DFT results

crystal & case & theory & remark & electronic adsorption energy ΔE$_{ads}$, exothermic negative [eV] & adsorption energy with respect to 1/2 N$_2$(g) [eV] \\
\hline
atomic N adsorbed on amorphous SiO2 with 4.1 F per nm² & coverage 0.69 per nm² & r2SCAN+rVV10 & not checked against measurements; distant slab atoms move, so it may depend on the cell's size; one small patch, and a learned potential made the glass; the surface is metastable, as it has a lower form; a bond of the surface opens & -0.77 & 4.02 \\